Calculated properties

InAs (F-43m) (strained along the (110) plane normal, no lateral cell relaxation) was studied in HSE06 on r2SCAN geometries (remark: on a coarse k-mesh that may miss the band edges), where its energy gap E<sub>g</sub> at the strain of maximum r2SCAN stress equals 0.32 eV.

BAs (F-43m) (in tension along [210], other stresses relaxed) was studied in HSE06 on r2SCAN geometries (remark: on a coarse k-mesh that may miss the band edges), where its energy gap E<sub>g</sub> at the strain of maximum r2SCAN stress equals 0.00 eV.

Ge3N4 (P63/m) (β-Si3N4-type structure, in shear on (0001) along [-12-10], other stresses relaxed) was studied in r2SCAN (remark: on a coarse k-mesh that may miss the band edges), where its energy gap E<sub>g</sub> at the strain of maximum r2SCAN stress equals 1.75 eV.